Compound	Symmetry	System	Method	Remark	Electron effective mass [m_e]
cubic ReLiSrBaO6	F-43m	-	LDA	-	0.87
MgSn3O4	-	2D slab	PBEsol	-	0.53
monoclinic AlGa3In3YN8	Pm	-	PBE	-	0.12
HfGeSi4N8	Pm	-	mBJ	-	0.74
monoclinic Al5InN6	C2/m	-	PBEsol	doubtful	0.39
TiSiO4	Cmmm	-	PBE	-	0.85
rhombohedral WTiAgNaO6	R3	-	PBEsol	doubtful	0.90
triclinic Ga2InAl3As6	P1	-	PBE	-	0.06
rhombohedral Pt2Ti2GeSi	R3m	-	LDA	-	0.53
2H-SnS2	P-3m1	-	PBE+D3(BJ)	-	0.38
monoclinic ZrHf2S2Se4	Cm	-	rev-vdW-DF2	doubtful	0.43
monoclinic ordered Sb2Te1.25S1.75	Pm	-	r²SCAN+rVV10	-	0.30
monoclinic Mo2S2SeTe	Pm	-	r²SCAN+rVV10	doubtful	0.97
rhombohedral BiSbSeTe2	R3m	-	LAK	-	0.12
monoclinic BiSb3Se4Te2	Pm	-	r2SCAN	-	0.12
hexagonal ordered In0.5Ga0.5S	P6_3mc	2D slab, 2 layers	rVV10	-	0.20
monoclinic Zn4Be2Hg3Cd3S12	Cm	-	LDA	-	0.11
ZnIn2Te4	I-42m	-	r2SCAN	-	0.13
MoSeTe	P-3m1	sheet, 2 layers	GLLB-SC	-	0.58
orthorhombic ordered GaAs0.75Sb0.25	Pmm2	-	r2SCAN	-	0.04
monoclinic Ta2YLaO8	Cm	-	PBEsol	-	1.30
LiInO2	R-3m	-	PBE	-	0.33
triclinic PbSn3Ba4S8	P1	-	r2SCAN	doubtful	0.62
Na3LiAl4O8	C2	-	PBEsol	-	0.44
B4P3N	P-43m	-	PW91	-	0.47
tetragonal Hf2GeSiO8	I-4	-	mBJ	-	1.49
rhombohedral GaLiCs2Cl6	R-3m	-	PBE+D3(BJ)	-	0.81
triclinic CdZn3Se4O12	P-1	-	PBE+D3	-	0.66
Mg4Zn3CdTe8	R3m	-	PBEsol	-	0.11
rhombohedral SnGe4STe4	R3m	-	PBE	-	0.28
ordered Bi2Te0.5S2.5	-	2D slab	PBE+D3(BJ)	-	0.14
tetragonal Pb2ZrHfBa4O12	I4/mmm	-	r2SCAN	-	0.22